Simulation summary

Task: estimate the transition-state theory on r2SCAN+rVV10 result for the reaction Ru(tmm)(CO)3 → Ru(tmm)(CO)2* + CO (Ru(tmm)(CO)3 = tricarbonyl(trimethylenemethane)ruthenium) at a full inhibitor layer of acetic acid (bound by AcOH + OH* → C2H3O2* + H2O; 3.4 per nm²) on amorphous SiO2 with 4.1 OH per 100 Å² of surface (A = 1.45 nm², P = 10 Pa) (remark: not checked against measurements; from a constrained structure, not a true saddle; one patch of a glass that a learned potential made; the constraint may raise the top; the slab has a lower form; with estimated vibrations).
Answer: log10 of the prefactor of the reaction from the adsorbed state in s⁻¹ (250 °C) 11.9 and log10 of the rate constant of the reaction from the adsorbed state in s⁻¹ (250 °C) -7.6